Computed values

Calculations on the aqueous-phase reaction of F⁻ with Si(SiH₃)₂F-SiH₃ (Si cluster model) that breaks the Si-Si bond (associative pathway, 3 additional explicit waters, etchant concentration 1 mol/L) with ωB97M-V/SMD//B3LYP-D4 (remark: this method missed its lab check; no saddle was found, so a constrained structure stands in for it) yield an electronic energy of the first transition state (Si-F bond formation) relative to the separated reactants of -32.3 kJ/mol and an electronic energy of transition state 2, where the silicon–silicon bond breaks, relative to infinitely separated reactants of -3.0 kJ/mol.
With ωB97M-V/SMD//B3LYP-D4, we obtain for the aqueous cleavage of the Si-O bond of SiF3-OH by H3PO4 (3 further explicit waters, etchant at 1 mol/L, associative path) (remark: this method missed its lab check; the vibrations don't confirm a saddle) an electronic energy of the first transition state (Si-O bond formation) relative to the separated reactants of -38.1 kJ/mol.
With ωB97M-V/SMD//B3LYP-D4, we obtain for the aqueous reaction SiF₃-NHSiH₃ + F⁻ (Si–N cleavage, SiN_x cluster model) (associative pathway, 3 additional explicit waters, etchant concentration 1 mol/L) (remark: this method missed its lab check; the vibrations don't confirm a saddle) an electronic energy of the first transition state (Si-F bond formation) relative to the separated reactants of -33.2 kJ/mol.
With ωB97M-V/SMD//B3LYP-D4, we obtain for the aqueous cleavage of the Si-O bond of SiH3-OSiH3 (a cluster model of hydrogen silsesquioxane) by acid hydrolysis with H3O⁺ (associative pathway, 3 additional explicit waters, etchant concentration 1 mol/L) (remark: this method missed its lab check; no saddle was found, so a constrained structure stands in for it; probably too high, as the hydronium must stay beside the bond) an electronic energy of the first transition state (Si-O bond formation) relative to the separated reactants of 15.7 kJ/mol.